r²SCAN run on tetragonal AlBaIn₂Sn (space group I4mm, #107) finished: volume = 29.0 Å³/atom
r²SCAN run on rhombohedral Fe₉Sn (space group R3̄m, #166) finished: volume = 13.3 Å³/atom